(V_O + 2F) defect near the interface of SiO2 with the GaN(1-100) substrate, at a depth of 0.7 Å in amorphous SiO2 from interface 1; TASK (remark: one site in one model; the same calculation in HSE06 missed its lab check); E(+1/0) − E_V, with E_V of GaN: 0.50 eV